Simulation summary

amorphous InGaZnO4 cooled from the melt at 270 K/ps, In atom (bonded to 6 O at 2.05 to 2.50 Å), pristine structure from quench run 2 by r2SCAN (remark: such values missed their lab check, which had only other elements; a learned potential made the glass) => nuclear quadrupole interaction constant C_Q(¹¹⁵In) 206 MHz, asymmetry parameter of the nuclear quadrupole interaction 0.84